Calculations on surface-adsorbed cyclo-CH2CH2CHCHCH on Si-terminated, (10-11)-oriented hexagonal MoSi2 with rev-vdW-DF2 (remark: this method missed its lab check) yield an E_form using CH4 gas and H2 gas as references of 4.26 eV.